Simulation summary

1. freestanding (111)-oriented HfO2 thin film 6 cation layers thick, cut from the ferroelectric orthorhombic Pca2_1 phase, polar axis c, with 1 × (OH⁻ added on the positive face and H⁺ added on the negative face), doped with 1 Ti for Hf per 45 Å² cell, dopants in the outermost cation layer at the polarization's negative face: r2SCAN+rVV10 (remark: this method missed its lab check) ΔE_seg(Ti) referenced to the slab centre (favourable if < 0) -0.293 eV per Ti